Computed values

At the PBEsol on r2SCAN geometries level, the recoil ejection of HfCl from the surface of amorphous HfO2 with 6.7 OH per nm², then modified (added HCl: 0.8 per nm²) (kick along the outward normal to the group HfCl as a whole, which has 6 Hf-O bonds to the surface and whose Hf lies 3.26 Å below the highest atom, 1.19 nm² cell at 0 K) (remark: not checked against measurements; a learned potential made the glass) shows an E_removal (neutral HfCl to infinite separation, unrelaxed) of 20.88 eV.
At the HSE06 on r2SCAN geometries level, the recoil ejection of F from the surface of Si(111), with one H on each top Si atom, then modified (added HF: 3.5 per nm²) (kick along the outward normal to the F atom, which has 1 F-Si bond to the surface and lies 0.28 Å below the highest atom, 1.15 nm² cell at 0 K) (remark: the same calculation in r2SCAN missed its lab check on differences between elements' cohesive energies) shows a ΔE for removal of neutral F to infinity (all atoms frozen) of 6.62 eV.
At the HSE06 on r2SCAN geometries level, the recoil ejection of H from the surface of hydrogen-terminated germanium (100) in the 2×1 reconstruction (one H at each end of every dimer) (kick 50° from the outward normal at a random open azimuth to the outermost H, which has 1 H-Ge bond to the surface, 1.28 nm² cell at 0 K) (remark: the same calculation in r2SCAN missed its lab check on differences between elements' cohesive energies) shows a ΔE for removal of neutral H to infinity (all atoms frozen) of 3.14 eV.
At the PBEsol on r2SCAN geometries level, the recoil ejection of Al from the surface of (110)-oriented aluminum with 4.4 × 10¹⁴ chlorine atoms/cm² added to its bare surface (outward normal recoil of Al (7 Al-Al, 2 Al-Cl surface bonds, depth 2.12 Å below the top atom), cell area 0.90 nm², 0 K) (remark: the same calculation in r2SCAN missed its lab check on differences between elements' cohesive energies) shows a ΔE for removal of neutral Al to infinity (all atoms frozen) of 4.46 eV.
At the RPBE on r2SCAN geometries level, the recoil ejection of Cu from the surface of initially bare Cu(110), then modified (added Cl: 11.2 per nm²) (kick along the outward normal to the Cu atom, which has 3 Cu-Cu and 3 Cu-Cl bonds to the surface and lies 0.84 Å below the highest atom, 0.72 nm² cell at 0 K) (remark: the same calculation in r2SCAN missed its lab check on differences between elements' cohesive energies) shows a ΔE for removal of neutral Cu to infinity (all atoms frozen) of 3.89 eV.
According to RPBE on r2SCAN geometries, the recoil ejection of H3O from the surface of α-cristobalite SiO2(101) with a single-silanol density of 4.9 nm⁻², plus 2.5 HCl/nm² (centre-of-mass kick of H3O away from the surface along its normal, not covalently bonded, O lying 0.99 Å below the highest atom, 1.63 nm² cell, 0 K) (remark: not checked against measurements; it's an ion on the surface but leaves neutral, so this includes moving an electron) has an E_removal (neutral H3O to infinite separation, unrelaxed) of 5.60 eV.